Calculated properties

Task: estimate the PET-OMat-S (machine-learned potential) result for a neutral Co-on-Sc antisite in ScCo2NiC [P4/mmm] (30-atom cell, from the pure elements).
Answer: defect formation energy 2.74 eV